Simulation summary

[r2SCAN+rVV10] In7GaGeSe7 (space group P3m1): energy of formation = -0.47 eV per atom